When the reaction O-H* + O-SiHCl2* → (O)2SiHCl* + HCl (later ligand exchange; following O-H* + SiHCl3 → O-SiHCl2* + HCl; the grafted Si is bonded to one O of the surface) on amorphous InGaZnO4 with 6.9 OH/nm² (1.16 nm² cell) is calculated with r2SCAN+rVV10 (remark: may be largely strain; one patch of a glass that a learned potential made), the ΔE_ZPE of the reaction, with the products at infinite separation is -0.11 eV.

We ran r2SCAN+rVV10 on methylsilane adsorbed on Si(110), with one H on each top Si atom (1.25 nm² cell) and found that its adsorption-induced change in cell dipole moment, positive with the positive end outward is 0.00 e Å, its vibrational zero-point term in the adsorption energy is 0.02 eV and its harmonic adsorption entropy at 250 °C and 1 bar is -117 J/(mol K).

When a freestanding (110) thin film (t = 1.13 nm) of moly disilicide (MoSi2) [I4/mmm, no. 139] (5 atomic layers, with 5.6 O atoms/nm² adsorbed in an ordered layer on the top face) is calculated with PBEsol on rescaled r2SCAN geometries, the DOS(E_F) normalised by the number of atoms in the conductor is 0.294 states/(eV atom).

We ran RPBE on rescaled rev-vdW-DF2 geometries on one Sn-for-Si substitution 0.4 Å deep in NbSi2(10-12) with Si termination (remark: the same calculation in rev-vdW-DF2 missed its lab check on pure metals) and found that its E_sub (Sn replacing Si, solid α-Sn and solid Si references) is -0.13 eV and its segregation energy relative to the equivalent site 4.1 Å below the surface (negative if this site is favored) is -1.75 eV.

We ran LDA on Pca2₁ ZrO2 with 12.5% Te on the cation sites (stress-free, one quasi-random Zr28Te4O64 cell, single domain, axis 1 the long one and 3 along the polarization as counted from fluorite) (remark: not checked against measurements) and found that its stiffness tensor element c44 is 87 GPa, its stiffness tensor element c55 is 93 GPa and its stiffness tensor element c66 is 115 GPa.

When polar orthorhombic Pca2₁ HfO2 with Y on an Hf site paired with a vacant O site at the 180° domain wall on (010) (with the tetragonal pattern kept and the polar layers in register, charge +1, defect at (0, 0, 0) and (0.25, -0.25, 0.25) of the non-polar parent's cell, 3-fold O site, one defect per 53 Å² of wall) is calculated with r2SCAN+rVV10 (remark: not checked against measurements; the wall slides freely from some places; the wall is held partway through a step, so it depends on the defects' spacing; uncorrected for its images' field, which can attract the wall), the trapping energy of the defect at the domain wall, positive if attractive is 0.500 eV.

We ran r2SCAN+rVV10 on the etch step *OH + *OH → *O + H2O(g) (H2O forming from OH and a neighbouring OH; once the site has reacted with 2 HF) on Al2O3(0001) (α phase, bare surface) (1.37 nm² cell) (remark: not checked against measurements; the initial surface may have a lower form) and found that its forward activation energy is 1.55 eV and its E_a,rev (from the adsorbed products) is 0.03 eV.

When F replacing C paired with interstitial O in 4H-carborundum [P6_3mc, no. 186] (4H polytype, charge +1, on the C site with 4 Si at 1.89 Å, atom: F with 2 Si at 1.74 to 1.76 Å and 1 O at 2.07 Å, part of the defect) is calculated with PBEsol ΔSCF on r2SCAN geometries (remark: such values missed their lab check, which had only other elements), the F 1s core-level binding energy shift relative to substitutional F on the C site in charge state +1 is -0.04 eV.

When CH3OH* + F* → CH3O* + HF* on Mo(321) is calculated with r2SCAN+rVV10//rev-vdW-DF2 (remark: not checked against measurements), the reaction energy with each species adsorbed separately is 0.50 eV.

When interstitial N in cubic boron monoarsenide (charge -1) is calculated with PBEsol (remark: from a small supercell, whose images affect the defect strongly; rough, as an atom is too loosely held to be harmonic; rough, as it relaxed to another structure than r2SCAN's; that move may be an artifact of one k-point; rough, as its distortion may be an artifact of one k-point), the on-site spring constant k_min of nitrogen in the most compliant direction is 1.6 eV/Å², the on-site force constant of N along the intermediate principal axis is 12.7 eV/Å² and the on-site spring constant k_max of nitrogen in the direction of greatest stiffness is 59.9 eV/Å².

We ran HSE06 on a doubly H-occupied O vacancy in amorphous indium gallium zinc oxide (In:Ga:Zn = 1:3:2) (mean over sites) (remark: a learned potential made the glass; not checked against measurements) and found that its reaction energy per H for filling the vacancy from H2 gas (negative = favorable), charge state 0 when empty and 0 when filled, Fermi level at the CBM is 0.27 eV and its reaction energy per H for filling the vacancy from H2 gas (negative = favorable), charge state +2 when empty and 0 when filled, Fermi level at the CBM is -0.03 eV.

We ran DD-PBE0 on r2SCAN geometries on one extra In atom in organosilicate glass (SiCOH) with a 1:1 methyl:Si ratio (charge +1, Fermi level at mid-gap, mean over cells' lowest sites) (remark: not checked against measurements; the glass is a bond-switching model) and found that its E_sol (ref. free In atom) is -1.40 eV.

When the reaction N-H* + SiCl4 → N-SiCl3* + HCl on amorphous Si2N2O with 1.7 NH2, 3.4 OH and 3.4 NH per nm² (1.18 nm² cell, gas at 10 Pa) is calculated with transition-state theory on r2SCAN+rVV10 (remark: this method missed its lab check on sticking probabilities; its edge-sharing tetrahedra may be unusually reactive; one patch of a glass that a learned potential made; the adsorbed by-product has given its proton to another atom; the slab has a lower form), the log10(net TOF / s⁻¹) at 150 °C, without competing reactions is -2.0, the log10(net TOF / s⁻¹) at 250 °C, without competing reactions is -1.8, the log10(net TOF / s⁻¹) at 350 °C, without competing reactions is -1.6 and the log10(net TOF / s⁻¹) at 450 °C, without competing reactions is -1.5.

We ran harmonic transition-state theory on optB88-vdW//rev-vdW-DF2 on the reaction CH2CH(CH)O* → CHCH(CH)O* + H* on Ir(211) (remark: the same calculation in rev-vdW-DF2 missed its lab check on barriers) and found that its lg(k_fwd/s⁻¹) at 200 °C is 8.7, its lg(k_fwd/s⁻¹) at 300 °C is 9.5, its lg(k_fwd/s⁻¹) at 400 °C is 10.1 and its common logarithm of the rate constant of the back reaction in s⁻¹ per site, at 300 °C and unit coverages is 5.3.

When a Zn atom (bonded to 5 O; 3.74 Å from the defect) at interstitial H (charge -1; as a hydroxyl; nearest metals Zn at 2.4 Å, Zn at 2.4 Å, Zn at 2.6 Å, Ga at 2.7 Å and Ga at 2.8 Å) in amorphous In-Ga-Zn oxide (In:Ga:Zn = 1:3:6) is calculated with LAK on r2SCAN geometries (remark: such values missed their lab check; a learned potential made the glass; metals trap two of the electrons, and in HSE06 such forms are almost never as stable as charge +1; includes a lasting rearrangement of the glass), the ⁶⁷Zn C_Q is 11.3 MHz.

When bis(2,4-dimethylpentadienyl)ruthenium adsorbed on a full inhibitor layer of acetylacetone (enol) (bound by Hacac + NH2* → C5H7O2* + NH3; 3.4 per nm²), less one molecule per cell, on NH2/NH-terminated amorphous Si3N4 (4.3 NH2/nm², 4.3 NH/nm²) (1.16 nm² cell, gas at 10 Pa) is calculated with transition-state theory on HSE06-D3(BJ)//r2SCAN+rVV10 (remark: not checked against measurements; one patch of a glass that a learned potential made; the slab has a lower form; with estimated vibrations), the log10 of the equilibrium fractional coverage by the intact molecule at 250 °C, ignoring reactions is -8.1.

When a gain peak (mostly the wag of CH2 bonded to C and Si) in the infrared difference spectrum (after less before, reacting groups only, field normal to the surface, 20 cm-1 line width) of the step O-H* + Si(nPr)Cl3 → O-Si(nPr)Cl2* + HCl on OH-terminated α-cristobalite SiO2(101) with 4.9 single Si-OH groups per nm² (1.6 nm² cell) is calculated with r2SCAN+rVV10 (remark: such values missed their lab check in r2SCAN+rVV10; the product may have lower forms), the harmonic frequency ω is 1224 cm-1.

We ran r²SCAN on an O atom (bonded to 2 In and 1 Zn; 3.17 Å from the defect) at interstitial H (charge +1; as a hydroxyl; nearest metals Zn at 2.4 Å, In at 2.4 Å, In at 2.7 Å, In at 2.8 Å and In at 3.0 Å) in amorphous In-Ga-Zn oxide (In:Ga:Zn = 4:2:3) (remark: such values missed their lab check; a learned potential made the glass) and found that its oxygen-17 quadrupolar coupling C_Q is -5.40 MHz and its electric-field-gradient (EFG) asymmetry η is 0.80.

We ran r2SCAN+rVV10 on the reaction P (adatom) + As (top layer) → P (top layer) + As (adatom) (incorporation of an adatom) on adsorbate-free AlAs(110) (1.36 nm² cell) and found that its avg. P-substrate bond distance (adatom) is 2.39 Å and its average P–host bond length for P in the top layer is 2.40 Å.

We ran r2SCAN-D4//PBE0-D3(BJ) on the gas-phase reaction Ni(hfac)2 + H2O → Ni(OH)(hfac) + Hhfac (hfac: hexafluoroacetylacetonato) (remark: not checked against measurements; a ground state's spin is unsure) and found that its ΔrH(298 K) is 122.6 kJ mol⁻¹.

When gaseous Ru(Me-amd)2(CO) (name: carbonylbis(N,N'-dimethylacetamidinato)ruthenium) is calculated with ωB97X-D3(BJ), the smallest ruthenium–nitrogen internuclear separation (central atom to ligand) is 2.082 Å, the longest Ru–N distance from the central atom to a ligand is 2.099 Å, the distance from central Ru to ligand C is 1.756 Å, the smallest angle between Ru–C and Ru–N bonds at the same Ru atom is 96 deg, the widest C–Ru–N angle is 99 deg and the smallest ∠(N–Ru–N) is 62 deg.

We ran optB86b-vdW on r2SCAN geometries on Li diffusing by the vacancy mechanism in nickel monoaluminide (NiAl) [Pm-3m, no. 221] (on Ni's site, paired with a vacancy of Ni, rich limits set by the pure elements or spontaneous vacancies, ignoring other compounds) (remark: the same calculation in r2SCAN missed its lab check; an upper bound; diffusion in real samples may be far faster) and found that its Ni-rich activation energy for diffusion via equilibrium vacancies is 3.56 eV and its Al-rich activation energy for diffusion via equilibrium vacancies is 2.50 eV.

When the dissociation of gaseous ZrF4(PH3)⁻ into ZrF4⁻ and PH3 is calculated with ωB97M-V//ωB97X-D3(BJ) (remark: not checked against measurements), the dissociation energy at 0 K is 0.08 eV.

When the gas-phase dissociative ionization e⁻ + Ti(allyl)Cl3 → TiCl3⁺ + allyl + 2 e⁻ is calculated with r2SCAN-D4//ωB97X-D3(BJ) (remark: not checked against measurements), the thermochemical threshold at 0 K is 10.51 eV.

When the Li + Ta system (two neutral atoms in free space) (lowest electronic state found, the interaction energy over the bare nuclei's repulsion) is calculated with scalar-relativistic r2SCAN (remark: not checked against measurements; lacks spin-orbit coupling, which matters here), the φ(r = 2.2 Å) is -0.000540.

When P42/nmc Hf0.5Zr0.5O2 containing 6.25 cation% Sn and non-compensating O vacancies on 3.12% of the O sublattice (stress-free, one quasi-random Hf15Zr15Sn2O62 cell) is calculated with r2SCAN+rVV10, the CN_eff(Sn) is 4.2, the mean Sn bond length is 2.194 Å, the CN_eff(Hf) is 6.3, the mean Hf bond length is 2.128 Å, the CN_eff(Zr) is 6.6 and the mean Zr bond length is 2.145 Å.

We ran transition-state theory on ωB97M-V//r2SCAN+rVV10 on the reaction benzotriazole → C6H4N3* + H* (by N-H scission) on amorphous HfO2 with 6.7 OH/nm² (1.19 nm² cell, gas at 10 Pa) (remark: r2SCAN+rVV10 missed its lab check on sticking probabilities; one patch of a glass that a learned potential made; the product can fall back, so it assumes a further step that takes 1 s) and found that its log10(net TOF / s⁻¹) at 150 °C, without competing reactions is -1.1, its log10(net TOF / s⁻¹) at 250 °C, without competing reactions is -1.2, its log10(net TOF / s⁻¹) at 350 °C, without competing reactions is -2.9 and its log10(net TOF / s⁻¹) at 450 °C, without competing reactions is -4.6.

When the gas-phase reaction [Ti(NH2)4]2 → 2 Ti(NH2)4 is calculated with a collision-limit estimate on PBE0-D3(BJ) (remark: not checked against measurements; at the collision or kT/h limit), the log10 k_∞ (s⁻¹), upper bound, 400 °C is 13.1.

We ran r2SCAN-D4//ωB97X-D3(BJ) on gaseous BH2(iPr) (name: isopropylborane) and found that its adiabatic IE is 9.17 eV.

When the surface reaction SiCl3OC(CH3)(CHC(CH3)(O))(ads) → SiCl2OC(CH3)(CHC(CH3)(O))(ads) + Cl(ads) on IrSi(011) with Si termination (b < a < c setting) is calculated with harmonic transition-state theory on rev-vdW-DF2 (remark: this method missed its lab check on barriers), the common logarithm of the rate constant of the back reaction in s⁻¹ per site, at 300 °C and unit coverages is -5.2 and the log10 of the reaction probability per gas-surface collision at 300 °C is 0.0.

We ran r2SCAN+rVV10 on Pca21-phase Hf0.5Zr0.5O2 doped with 3.12% Y and 3.12% Ga (cation-site basis) and containing 1.56% compensating O vacancies (O-site basis) (stress-free, one quasi-random Hf15Zr15YGaO63 cell, uniform polarization reversal with the polar and spacer layers swapping roles) (remark: not checked against measurements) and found that its energy of the polarization-reversed state with respect to the starting state, for a fixed dopant arrangement is 13.1 meV per formula unit and its ½ΔP on switching, c-axis component is 48.1 μC/cm2.

When Al diffusing by the vacancy mechanism in dititanium nitride (Ti2N) [P4_2/mnm, no. 136] (on Ti's site, paired with a vacancy of Ti) is calculated with r²SCAN (remark: not checked against measurements; activation energies built on it missed their lab check), the migration barrier in all three dimensions is 2.42 eV and the energy of the highest solute–vacancy exchange transition state above the lowest-energy solute–vacancy pair is 0.97 eV.